DFT results

- amorphous indium gallium zinc oxide with an atomic ratio of In:Ga:Zn = 1:1:2, O atom (of a hydroxyl; neighbours Zn at 1.95 Å (which has 4 O), Ga at 2.04 Å (5 O), In at 2.62 Å (4 O); H at 0.981 Å; 0.98 Å from the defect) at interstitial H (charge -1; as a hydroxyl; nearest metals Zn at 2.4 Å, Ga at 2.6 Å, Ga at 2.7 Å, Zn at 3.0 Å and Ga at 3.0 Å): LAK ΔSCF on r2SCAN geometries (remark: a learned potential made the glass; metals trap two of the electrons, and in HSE06 such forms are almost never as stable as charge +1; without the cell's charged background, about 0.2 eV higher per unit of positive charge) core-electron binding energy shift ΔCEBE of O 1s from the O mean in the defect-free film 1.26 eV
- gas-phase dissociative electron attachment e⁻ + GeMeCl3 → GeCl3⁻ + CH3: B2GP-PLYP-D3(BJ)//ωB97X-D3(BJ) (remark: not checked against measurements) thermodynamic threshold energy at 0 K -0.47 eV
- organosilicate glass (SiCOH) with two methyl groups to three Si (modelled as Si27C18O45H54), one Xe atom, at one cell's lowest site, centred 2.63 Å from the nearest atom of the undisturbed glass, closest contact Xe to H 2.97 Å, at rest: r2SCAN+rVV10 (remark: the glass is a bond-switching model) rigid-host harmonic ω_max of the guest 70 cm⁻¹, rigid-host harmonic frequency ω of guest mode 2 (in descending order of frequency) 50 cm⁻¹, 3rd highest harmonic eigenfrequency of the guest with the glass immobilised 40 cm⁻¹
- amorphous SiO₂ with 4.1 OH/nm², reaction [C2H3O2]* + WCl5 → Cl* + [C2H3O2]WCl4 at a full inhibitor layer of acetic acid (bound by AcOH + OH* → C2H3O2* + H2O; 3.4 per nm²), less one molecule per cell,, lateral cell area 1.45 nm², under 10 Pa of gas: transition-state theory on r2SCAN+rVV10 (remark: not checked against measurements; an unconfirmed saddle; one patch of a glass that a learned potential made; the slab has a lower form; with estimated vibrations) log10 of the site-normalised net rate (s⁻¹) at 250 °C, parallel reactions not considered -5.5, log10 of the site-normalised net rate (s⁻¹) at 400 °C, parallel reactions not considered -4.5, log10 of the site-normalised net rate (s⁻¹) at 550 °C, parallel reactions not considered -3.8
- wurtzite AlN co-doped with Be (25% of cation sites) and Sn (25% of cation sites), fully relaxed Al₂₄Be₁₂Sn₁₂N₄₈ supercell, one special quasi-random structure: DFT (LDA) (remark: the same calculation in r2SCAN+rVV10 missed its lab check) electronic dielectric constant in the basal plane 5.53, optical dielectric constant along the c-axis 5.75
- CO₂_ads → CO_ads + O_ads on aluminum-terminated Al₃Ta(110): r2SCAN+rVV10//rev-vdW-DF2 (remark: not checked against measurements) energy of reaction with all species adsorbed separately -0.75 eV
- C dangling bond back-bonded to three Si atoms near the Al₂O₃/4H-SiC(0001) interface, 1.0 Å into the 4H-SiC from interface 2, the C face, (000-1), of 4H-SiC against Al2O3, total charge 0, reaction: among the atoms of C• + H2, a step that breaks C-H and Al-H and forms C-H, Al-H and Al-H: HISS (remark: one path at one site in one model; the dangling bond's spin starts on another atom; an end point may not be fully relaxed; the same calculation in HSE06 missed its lab check) FS energy referenced to the separated reactants, neutral dangling bond and gas-phase H₂ 0.87 eV, reaction energy from isolated reactants to isolated products 0.28 eV
- gaseous Hf(NMe2)(OMe), name: (dimethylamido)(methoxo)hafnium: r2SCAN-D4//ωB97X-D3(BJ) (remark: not checked against measurements) first vertical ionization energy 5.93 eV, first adiabatic ionization energy 5.49 eV